Calculated properties

Calculations on Sr2As5P (Cm) with MACE-MPA-0 (machine-learned potential) yield an atomic volume of 25.0 Å³ per atom.
With PET-OMat-S (machine-learned potential), we obtain for NiCo2Ru2Si10 (C2/m) an atomic volume of 13.7 Å³ per atom.
Calculations on La3O8 (P-31m) with r2SCAN yield an atomic volume of 17.2 Å³ per atom.
Calculations on CuRuCaSi2 (I-4m2) with PBEsol yield an atomic volume of 16.0 Å³ per atom.